{"formula": "the reaction Ru(chd)(CO)3(g) + 6 Al(C2H5)3(g) → RuAl6(s) + C6H6(g) + 9 C2H4(g) + 9 C2H6(g) + 3 CO(g) + H2(g)", "case": "chd: 1,3-cyclohexadiene", "xc": "ωB97M(2) with measured sublimation enthalpies and rev-vdW-DF2's formation energy of the solid", "remark": "the same calculation in ωB97M-V missed its lab check", "reaction enthalpy at 298 K [eV]": 1.34}
{"formula": "reaction 1/2 [RhCl(PF3)2]2(g) + 1/2 Zn(C2H5)2(g) → Rh(s) + 1/2 ZnCl2(g) + 2 PF3(g) + 1/2 C2H4(g) + 1/2 C2H6(g)", "xc": "ωB97M-V with measured sublimation enthalpies", "remark": "this method missed its lab check", "reaction enthalpy at 298 K [eV]": -0.25}
{"formula": "reaction MoF5(gas) + 13/4 SiH3N(CH3)2(gas) ⟶ MoSi2(solid) + 5/4 SiF4(gas) + 13/4 CH3NCH2(gas) + 13/2 H2(gas)", "xc": "ωB97M(2) with measured sublimation enthalpies and rev-vdW-DF2's formation energy of the solid", "remark": "the same calculation in ωB97M-V missed its lab check", "reaction enthalpy at 298 K [eV]": -4.29}
{"formula": "reaction IrCp(CO)2(g) + 1/2 CH3CH(CH3)OH(g) → Ir(s) + CpH(g) + 1/2 CH3C(CH2)OH(g) + 2 CO(g)", "xc": "ωB97M(2) with measured sublimation enthalpies", "remark": "the same calculation in ωB97M-V missed its lab check", "reaction enthalpy at 298 K [eV]": 2.14}
{"formula": "reaction 31 Ni(tmeda)Cl2(g) + 6 Si2Cl6(g) + 49 H2(g) → Ni31Si12(s) + 31 tmeda(g) + 98 HCl(g)", "case": "tmeda: tetramethylethylenediamine", "xc": "CCSD(T) with measured sublimation enthalpies and rev-vdW-DF2's formation energy of the solid", "reaction enthalpy at 298 K [eV]": 49.36}
{"formula": "reaction Ru(PF3)5(g) + 5/3 O3(g) → Ru(s) + 5 POF3(g)", "xc": "CCSD(T) with measured sublimation enthalpies", "reaction enthalpy at 298 K [eV]": -15.67}
{"formula": "reaction 2 Ta(CH3O)5(g) + 11 [Al(CH3)2Cl]2(g) → Ta2Al(s) + 10 Al(CH3O)(CH3)2(g) + 11 Al(CH3)Cl2(g) + 13 CH3(g)", "xc": "CCSD(T) with measured sublimation enthalpies and rev-vdW-DF2's formation energy of the solid", "reaction enthalpy at 298 K [eV]": 36.38}
{"formula": "reaction 2 RuCl4(g) + 7 [Al(CH3)2Cl]2(g) → Ru2Al3(s) + 11 Al(CH3)Cl2(g) + 17 CH3(g)", "xc": "ωB97M-V with measured sublimation enthalpies and rev-vdW-DF2's formation energy of the solid", "remark": "this method missed its lab check", "reaction enthalpy at 298 K [eV]": 22.23}
{"formula": "reaction NbCp(CO)4(g) + 16/3 SiH2Cl2(g) → NbSi2(s) + 10/3 SiHCl3(g) + 5/3 CH3CCH(g) + 4 CO(g) + 5/2 H2(g) + 2/3 HCl(g)", "xc": "ωB97M(2) with measured sublimation enthalpies and rev-vdW-DF2's formation energy of the solid", "remark": "the same calculation in ωB97M-V missed its lab check", "reaction enthalpy at 298 K [eV]": 2.79}
{"formula": "reaction 3 Rh(C2H4)2Cp(g) + 4 SiH3N(CH3)2(g) → Rh3Si4(s) + 3 CpH(g) + 4 CH3NCH2(g) + 6 C2H4(g) + 13/2 H2(g)", "xc": "ωB97M-V with measured sublimation enthalpies and rev-vdW-DF2's formation energy of the solid", "remark": "this method missed its lab check", "reaction enthalpy at 298 K [eV]": -0.58}
{"formula": "reaction consuming 2 RuH2(PF3)4(g) and 6 SiH2I2(g) and releasing 3 SiI4(g), 8 PF3(g) and 8 H2(g) per Ru2Si3(s) formed", "xc": "ωB97M-V with measured sublimation enthalpies and rev-vdW-DF2's formation energy of the solid", "remark": "this method missed its lab check", "reaction enthalpy at 298 K [eV]": 0.53}
{"formula": "reaction 3 IrCp(CO)2(g) + 5 SiH3CH3(g) → Ir3Si5(s) + 3 CpH(g) + 5/2 C2H4(g) + 6 CO(g) + 17/2 H2(g)", "xc": "CCSD(T) with measured sublimation enthalpies and rev-vdW-DF2's formation energy of the solid", "reaction enthalpy at 298 K [eV]": 0.93}
{"formula": "reaction Ni(iPr-amd)2(g) + 6 SiH2Cl2(g) → NiSi2(s) + 2 CH3CH(CH3)NC(CH3)NC(CH3)CH3(g) + 4 SiHCl3(g) + 5 H2(g)", "case": "iPr-amd: N,N'-diisopropylacetamidinate", "xc": "ωB97M(2) with measured sublimation enthalpies and rev-vdW-DF2's formation energy of the solid", "remark": "the same calculation in ωB97M-V missed its lab check", "reaction enthalpy at 298 K [eV]": -0.68}
{"formula": "the reaction Mo(PhMe)2(g) + 22 (CH3)2NNH2(g) → Mo(s) + 22 HN(CH3)2(g) + 14 HCN(g) + 8 NH3(g)", "xc": "ωB97M(2) with measured sublimation enthalpies", "remark": "the same calculation in ωB97M-V missed its lab check", "reaction enthalpy at 298 K [eV]": -9.06}
{"formula": "reaction Rh(C2H4)2Cp(g) + SiHCl3(g) + 3/2 H2(g) → RhSi(s) + CpH(g) + 2 C2H4(g) + 3 HCl(g)", "xc": "CCSD(T) with measured sublimation enthalpies and rev-vdW-DF2's formation energy of the solid", "reaction enthalpy at 298 K [eV]": 0.71}
{"formula": "reaction 13/3 AlH3(N(CH3)3)(g) + TiI4(g) → Al3Ti(s) + 4/3 AlI3(g) + 13/3 N(CH3)3(g) + 13/2 H2(g)", "xc": "CCSD(T) with measured sublimation enthalpies and rev-vdW-DF2's formation energy of the solid", "reaction enthalpy at 298 K [eV]": -0.86}